Within RPBE+D3, Lu2Al2GeSi in No. 44 (remark: doubtful: it includes the strain energy of another functional's geometry) is found to have a heat of formation of -0.52 eV per atom.